Computed values

Crystal & Case & Theory & Remark & Result \\
\hline
a rearranged form of α-cristobalite SiO2(101) with NH2, after replacing 0.6 NH2 per nm² by F & 1.63 nm² cell & r2SCAN+rVV10 & the surface is metastable, as it has a lower form & mean Bader charge (added F bonded to 1 Si) -0.87 e; mean F-Si bond length (added F bonded to 1 Si) 1.583 Å \\
fluorinated MgO(111) holding 13.1 bridging F and 8.7 adsorbed HF, both per nm² & 0.92 nm² surface cell & r2SCAN+rVV10 & a rebuilt layer, which a real surface needn't reach & mean Bader charge (added H bonded to 1 O) 0.60 e; mean H-O bond length (added H bonded to 1 O) 0.967 Å \\
GeO$_{2}$(110) (rutile, initially clean) + 8.4 HBr(ads) per nm² & 1.07 nm² surface cell & r2SCAN+rVV10 & a rebuilt layer, which a real surface needn't reach; sensitive to the slab's thickness & mean Bader charge (added Br bonded to 1 Ge) -0.39 e; mean Br-Ge bond length (added Br bonded to 1 Ge) 2.277 Å \\
Ge(111), with one H on each top Ge atom, after replacing 4.8 H per nm² by Br & 1.25 nm² cell & r2SCAN+rVV10 & - & mean Bader charge (added Br bonded to 1 Ge) -0.44 e; mean Br-Ge bond length (added Br bonded to 1 Ge) 2.324 Å \\
initially bare tetragonal SrTiO3(001), TiO2-ended, after replacing 14.9 O per nm² by S & 1.21 nm² surface cell & r2SCAN+rVV10 & a rebuilt layer, which a real surface needn't reach & mean Bader charge (added S bonded to 2 Sr and 1 Ti) -1.17 e; mean S-Sr bond length (added S bonded to 2 Sr and 1 Ti) 2.991 Å; mean S-Ti bond length (added S bonded to 2 Sr and 1 Ti) 2.248 Å \\
rearranged bare β-Si$_{3}$N$_{4}$(0001) after HF adsorption to a coverage of 6.0 nm⁻² & 1.50 nm² surface cell & r2SCAN+rVV10 & a rebuilt layer, which a real surface needn't reach & mean Bader charge (added F bonded to 1 Si) -0.88 e; mean F-Si bond length (added F bonded to 1 Si) 1.594 Å \\
7.5 Br/nm² adsorbed on the initially bare 4H-SiC (11$\bar{2}$0) surface & 1.07 nm² surface cell & r2SCAN+rVV10 & - & mean Bader charge (added Br bonded to 1 Si) -0.68 e; mean Br-Si bond length (added Br bonded to 1 Si) 2.218 Å \\